N at the Σ3(111)[1-10] coherent twin boundary in fcc Rh, interstitial segregant, 3.2 atoms/nm² of boundary by r²SCAN (remark: the solute's site lies off the boundary plane) -> shortest N-Rh contact 1.99 Å, Q_Bader of solute N -0.90 e, additional expansion perpendicular to the boundary plane vs. the clean boundary 0.17 Å